- C (carbon) (space group Fd-3m, #227), pulled along [100] under a steady isostatic pressure of 8 GPa, otherwise free to deform, stress and strain zeroed after pressurization: HSE06 on r²SCAN geometries (remark: on a coarse k-mesh that may miss the band edges) band gap (at r2SCAN's highest stress) 0.84 eV
- AlN (aluminium nitride) (space group P6_3mc, #186), hexagonal wurtzite, shear plane (0001), shear direction [1-100], cell otherwise free to deform: HSE06 on r²SCAN geometries (remark: on a coarse k-mesh that may miss the band edges) band gap (at r2SCAN's highest stress) 4.55 eV
- Si (space group Fd-3m), in biaxial tension in (110), equal strains in the plane, free along its normal: r2SCAN (remark: on a coarse k-mesh that may miss the band edges) band gap (at r2SCAN's highest stress) 0.00 eV